Computed values

Q: What does r2SCAN give for thallium interstitial in amorphous Al<sub>2</sub>O<sub>3</sub> (charge +1, mean over cells' lowest sites) (remark: a learned potential made the glass)?
A: The electrons lost by Tl according to Bader charge analysis is 0.72 e and the total magnetic moment is 0.0 μB.